DFT results

Q: What does DFT-PBE give for L12 Ni3Ge in Pm-3m (on the lattice of Ni3Si)?
A: The mean Fermi velocity is 1.637 10⁵ m/s and the largest spin moment on one atom is 0.000 μB.

Q: What does DFT-PBE give for GdBa in Pm-3m ((001) plane strained biaxially by -2%)?
A: The mean Fermi velocity is 1.889 10⁵ m/s and the largest spin moment on one atom is 7.133 μB.

Task: estimate the DFT-r2SCAN result for Mg2TlCd in F-43m (remark: doubtful).
Answer: mean Fermi velocity 12.24 10⁵ m/s

Task: estimate the LAK result for NbZrN2 in P-6m2 (remark: doubtful).
Answer: mean Fermi velocity 3.957 10⁵ m/s

Task: estimate the revPBE result for hcp Rh (ε_[0001] = -1%, uniaxial) (remark: doubtful).
Answer: mean Fermi velocity 3.611 10⁵ m/s

Q: What does WC give for Cu3Co in Pmm2 (remark: doubtful)?
A: The mean Fermi velocity is 2.852 10⁵ m/s.

Q: What does DFT-r2SCAN give for WMoN2 in P3m1 (remark: doubtful: the k-mesh, or the interpolation on it, may be too coarse)?
A: The mean Fermi velocity is 3.698 10⁵ m/s.

Task: estimate the DFT-r2SCAN result for AuAg3 in Pm-3m (in the Ag3In lattice) (remark: doubtful).
Answer: mean Fermi velocity 10.55 10⁵ m/s

Q: What does DFT-PBE give for PbGe in I-4m2?
A: The mean Fermi velocity is 11.19 10⁵ m/s.

Task: estimate the TPSS result for ZrSSe in R3m.
Answer: mean Fermi velocity 1.836 10⁵ m/s

Q: What does DFT (LDA) give for CrB-type SrSi (remark: doubtful)?
A: The mean Fermi velocity is 3.590 10⁵ m/s.

Task: estimate the DFT (LDA) result for La3Sc in Imm2 (+1.2% uniaxial strain along [010]).
Answer: mean Fermi velocity 1.872 10⁵ m/s